Computed values

hexagonal BaPdP (space group P-6m2) | r2SCAN+SOC (remark: doubtful) | N(E) within ~0.4 eV of E<sub>F</sub> 0.671 states/eV per atom
hexagonal HfCuZn (space group P-6m2) | HSE06 (remark: doubtful: it includes the strain energy of another functional's geometry) | heat of formation -0.1 eV/atom
Ca2ZrO4 (space group Pbam) | r²SCAN | heat of formation -3.5 eV/atom
InCdGaF6 (space group P312), O substituting for F, 1 in 18 | r²SCAN | total spin magnetic moment of the cell 1 μ_B
chalcopyrite AgAlSe2 (space group I-42d), Ru substituting for Ag, 1 in 10 | PBEsol | energy of substitution 2.8 eV
tetragonal HfNiAl<sub>5</sub> (space group P4/mmm), neutral interstitial Ni (Ni<sub>i</sub>), supercell of 28 atoms | r2SCAN+rVV10 | N(E) within ~0.4 eV of E<sub>F</sub> 0.351 states/eV per atom
cubic Co<sub>4</sub>N (tetracobalt nitride) (space group Pm-3m), Mg on the Co site (Mg<sub>Co</sub>) (12-fold site), doped with 12.5% magnesium | PBEsol+DMFT | largest long-lived d-shell local moment in the paramagnetic state 1.667 μ_B | largest equal-time local magnetic moment of any d shell 1.891 μ_B
monoclinic Sr<sub>2</sub>MgPt<sub>2</sub>Sn<sub>3</sub> (space group Cm), (010) facet, film 6.6 angstroms in thickness | HSE06 | workfunction 3.7 eV
Fe2Pt3Ni (space group P4/mmm), (110) surface, 7.6 Å film | HISS (remark: doubtful: the run may have ended in a false, metastable or unconverged electronic or spin state) | magnetic moment 1.5 μ_B/atom
orthorhombic KNa<sub>2</sub>P (space group Pmmn), (100) facet, film 9.8 angstroms in thickness | HSE06 | mean distance to the closest neighbouring atom 2.919 Å | extent of the slab's atomic coordinates along the surface normal 7.428 Å | minimum interatomic distance 2.726 Å
orthorhombic OsGa<sub>2</sub> (space group Fddd), (001) facet, film 4.3 angstroms in thickness | r²SCAN | surface energy σ 1.9 J/m2
tetragonal ZrTiO<sub>4</sub> (zirconium titanate) (space group P-42<sub>1</sub>m), (100) facet, film 4.7 angstroms in thickness | PBEsol | VBM depth below vacuum 7.7 eV
orthorhombic Al<sub>2</sub>GaPAs<sub>2</sub> (space group Imm2), (010) facet, film 17.8 angstroms in thickness | HSE06@PBE | calculated minimum direct band gap 2.269 eV
monoclinic SrAgO<sub>2</sub> (space group C2/m), Pt on the Ag site (Pt<sub>Ag</sub>) (10-fold site), substituted fraction x = 1/6 | BLYP | calculated maximum bandgap in the neighbourhood of the Fermi energy 0.667 eV | calculated HOMO-LUMO gap 0.000 eV
orthorhombic Ag<sub>2</sub>GeS<sub>3</sub> (space group Imm2), (100) facet, film 7.6 angstroms in thickness | PET-OMat-S (machine-learned potential) | surface energy σ 0.2 J/m2
hexagonal Ni<sub>2</sub>SnSb (space group P-6m2) | HSE12s | N(E) within ~0.2 eV of E<sub>F</sub> 0.356 states/eV per atom | ⟨v<sub>F</sub>⟩ 9.015 10⁵ m/s